Calculated properties

## bare Al(111), surface Al atom (bonded to 8 Al, and to O of the adsorbate; 0.2 Å above the adsorbate-free surface's top heavy atom) beside the adsorbed product of the step MoO2Cl2 → MoO2Cl* + Cl*, coverage 0.91 per nm²
r2SCAN ΔSCF on r2SCAN+rVV10 geometries results
remark: its lab check passed, but had no case like this; not fully relaxed in its magnetic state; the product may have lower forms
core-level Al 2p3/2 binding energy (from the Fermi level, calibrated to one measured line): 72.89 eV
core-level Al 2p3/2 binding-energy shift (relative to the substrate's own line): 0.24 eV
initial-state part of the Al 2p3/2 shift (relative to the substrate's own line): 0.05 eV
final-state (screening) part of the Al 2p3/2 shift (relative to the substrate's own line): 0.19 eV

## bare NiAl(110), surface Al atom (bonded to 6 Ni and 4 Al, and to Cl of the adsorbate; 0.1 Å above the adsorbate-free surface's top heavy atom; one of 2 alike) beside reacted SiCl4 (split into Cl3Si (on Al and Ni) and Cl (on Al and Ni)), coverage 1.08 per nm²
PBEsol ΔSCF on r2SCAN+rVV10 geometries results
remark: its lab check passed, but had no case like this; its calibration, in a metal, may not carry over; other products may be lower
core-level Al 2p3/2 binding energy (from the Fermi level, calibrated to one measured line): 72.85 eV

## clean surface of Al2O3 in the amorphous phase, surface Al atom (bonded to 5 O; 2.2 Å below the surface's top heavy atom)
HSE06 ΔSCF on r2SCAN+rVV10 geometries results
remark: one small patch, and a learned potential made the glass; its calibration, in a metal, may not carry over
core-level Al 2p3/2 binding energy (from the vacuum level, calibrated to one measured line): 80.34 eV

## a-SiO2 with OH coverage of 4.1 nm⁻², Al atom (in C4H10AlO; bonded to O and C, and to O of the surface) of reacted AlMe2(OiPr) (split into C4H10AlO (on O) and CH3 (on Si)), coverage 0.69 per nm²
PBEsol ΔSCF on r2SCAN+rVV10 geometries results
remark: its lab check passed, but had no case like this; one small patch, and a learned potential made the glass; the surface is metastable, as it has a lower form; its calibration, in a metal, may not carry over; other products may be lower
core-level Al 2p3/2 binding energy (from the vacuum level of the adsorbate-free surface, calibrated to one measured line): 80.12 eV

## p(2×1)-O/Mo(110) (0.5 ML, threefold hollow), Al atom (in CH3AlCl; bonded to C and Cl, and to 2 O of the surface) of reacted AlMe2Cl (split into CH3AlCl (on Mo and O) and CH3 (on Mo)), coverage 0.89 per nm²
r2SCAN ΔSCF on r2SCAN+rVV10 geometries results
remark: its lab check passed, but had no case like this; its calibration, in a metal, may not carry over; other products may be lower
core-level Al 2p3/2 binding energy (from the Fermi level, calibrated to one measured line): 74.30 eV

## clean (110) surface of RuAl, surface Al atom (bonded to 6 Ru and 2 Al, and to N and Si of the adsorbate; 0.2 Å above the adsorbate-free surface's top heavy atom) beside reacted SiH3(NMe2) (split into C2H7NSi (on Al and Ru) and 2 × H (on Ru)), coverage 1.00 per nm²
RPBE ΔSCF on r2SCAN+rVV10 geometries results
remark: its lab check passed, but had no case like this; its calibration, in a metal, may not carry over; other products may be lower
core-level Al 2p3/2 binding energy (from the Fermi level, calibrated to one measured line): 72.33 eV

## AlN(0001), with three F for every four top Al atoms, surface Al atom (bonded to 3 N, and to Cl of the adsorbate; 1.8 Å below the adsorbate-free surface's top heavy atom) beside reacted SiCl4 (split into Cl3Si (on F) and Cl (on Al)), coverage 1.00 per nm²
r2SCAN ΔSCF on r2SCAN+rVV10 geometries results
remark: its lab check passed, but had no case like this; the slab has an unscreened polarization field; the slab's own field lowers the top's lines by roughly 0.55 eV against the substrate's; its calibration, in a metal, may not carry over; other products may be lower
core-level Al 2p3/2 binding energy (from the vacuum level of the adsorbate-free surface, calibrated to one measured line): 80.63 eV